Calculated properties

the reaction Ru(cyclo[C(CH2CH3)CCHCHCH])(EtCp)* → Ru(EtCp)* + cyclo[C(CH2CH3)CCHCHCH]* on Ru(10-15) by optB88-vdW//rev-vdW-DF2 (remark: the same calculation in rev-vdW-DF2 missed its lab check; the barrier may be too low, as DFT didn't follow the whole path) → reaction barrier measured from the adsorbed reactant 1.09 eV
the reaction SiCl4* → SiCl3* + Cl* on Rh(211) by rev-vdW-DF2 (remark: this method missed its lab check; the saddle is mainly another motion than the bond's breaking; further bonds break past the saddle) → reaction barrier measured from the adsorbed reactant 0.10 eV, apparent activation energy relative to the gas-phase reactant -0.74 eV